Calculated properties

Formula & Symmetry & Method & Result \\
\hline
FeCu2Al4 & R-3m & PBEsol+DMFT & largest lasting moment of a d shell in the paramagnet 0.394 μB; largest instantaneous moment of a d shell 1.661 μB; mass enhancement of the quasiparticles 1.363 \\
FeCo2Ni & P4mm & PBEsol+DMFT & largest lasting moment of a d shell in the paramagnet 1.877 μB; largest instantaneous moment of a d shell 2.425 μB \\